{"compound": "ordered ZnSe₀.₅Te₀.₅", "space_group": "R3m", "method": "PBE+D4", "minimum optical phonon frequency ω_min at the Γ point (imaginary modes negative) [cm^-1]": 43.78}
{"compound": "InSe₄Ta₄Te₄", "space_group": "F-43m", "method": "PET-MAD-S 1.6 (machine-learned potential)", "minimum optical phonon frequency ω_min at the Γ point (imaginary modes negative) [cm^-1]": 41.18}
{"compound": "NbO₄Ti", "space_group": "R-3m", "method": "MACE-MPA-0 (machine-learned potential)", "minimum optical phonon frequency ω_min at the Γ point (imaginary modes negative) [cm^-1]": 45.05}
{"compound": "AsBrZn₂", "space_group": "R3m", "system": "+2.25% uniaxial deformation along [11-20], cell otherwise fixed", "method": "PET-OMAD-S (machine-learned potential)", "minimum optical phonon frequency ω_min at the Γ point (imaginary modes negative) [cm^-1]": 36.59}